According to HSE06 hybrid DFT, magnesium mercury zinc telluride (MgHgZn₂Te₄) in P3m1, No. 156 (-2% biaxial strain in the (0001) plane) has a cell volume per atom of 30.9 A^3/atom.
According to PBEsol+D3, CdNa₂PbS₂Se₂ in Fmm2, No. 42 has a computed band gap of 0.26 eV.
According to DFT (PBEsol), mercury zinc telluride (HgZn₄Te₅) in I4̄, No. 82 has a highest Γ-point phonon frequency of the simulation cell of 183.4 cm^-1 and a directionally averaged hole effective mass (harmonic mean) of 0.149 m_0.
According to r2SCAN+rVV10, sodium ruthenium lead oxide (NaRuPb₂O₆) in R3, No. 146 has a density of states within about 0.2 eV of the Fermi energy of 0.243 states/eV per atom, a spin polarisation near the Fermi level of -49.49 % and a highest spin moment of any atom of 1.420 Bohr magnetons.
At the optB88-vdW level, Hf2MoSiC4 in P3m1 shows a cell volume per atom of 13.8 A^3/atom.
According to PET-OMAD-S+D3(BJ) (machine-learned potential), BaCaZnBi₂ intermetallic in Cmc2₁, No. 36 has an E_f of -0.76 eV/atom.
At the HSE06 hybrid DFT level, molybdenum gallium germanide (Mo₆GaGe) in Pm3̄, No. 200 (remark: doubtful: it includes the strain energy of another functional's geometry) shows an E_f of -0.18 eV/atom.
At the r2SCAN meta-GGA level, alpha-Ga₂O₃ shows an a-axis lattice constant of 4.985 Å, a c-axis lattice parameter of 13.44 Å, a volumetric mass density of 6.457 g/cm3, an average nearest-neighbor distance of 1.925 Å, a shortest Ga nearest-neighbour distance of 1.925 Å and a d_max from Ga to its first coordination shell of 2.073 Å. Measurements on it find a = 4.979, c = 13.429 Å (α (corundum type), 297 K, X-ray diffraction) and a density of 6.44 g/cm³ (α, X-ray density).